Simulation summary

At the r²SCAN level, V5Ru2Pt3 (space group P2/m) shows a net magnetic moment μ of 0.00 μB/atom. At the r2SCAN+U level, γ-Fe2WO6 shows a net magnetic moment μ of 0.00 μB/atom. At the HSE06 level, ScIrO4 (space group I4_1md) shows a mean AM spin splitting at the HSE06 level of 0.139 eV. At the r2SCAN+rVV10 level, ordered In0.6Ga0.4Sb (space group C2) (remark: without spin-orbit coupling) shows a calculated bandgap of 0.23 eV. According to PBEsol, YMnC2 (space group Amm2) has a volume per atom of 12.1 A^3/atom. At the r2SCAN+U level, NiGe2O5 (space group P-1) shows an enthalpy of formation of -1.72 eV/atom. At the HSE06 level, Cs2TlMnCl6 (space group Fm-3m) shows a calculated bandgap of 0.00 eV. According to r²SCAN, Mo3MnIr12 (space group P-6m2) (remark: the magnetic order is undecided) has a net magnetic moment μ of 0.00 μB/atom. At the r2SCAN+rVV10 level, TiSnWO7 (space group P2_1/c) shows a mass per unit volume of 6.69 g/cm³, a decomposition energy (negative if stable) of 20 meV atom⁻¹ and a cohesion energy of 6.19 eV/atom. According to diffusion Monte Carlo on cohesion (with LDA's fixed nodes), Be3SiB2 (space group P3_1) has an atomisation energy per atom calculated with diffusion QMC of 4.43 eV/atom. At the r2SCAN+rVV10 level, CuRu2OI6 (space group P-1) shows a mass per unit volume of 5.94 g/cm³, a decomposition energy (negative if stable) of 70 meV atom⁻¹, a cohesion energy of 3.16 eV/atom and a total density of states (TDOS) at E_F of 0.37 per eV per atom. At the r²SCAN level, β-MoB shows a net magnetic moment μ of 0.00 μB/atom.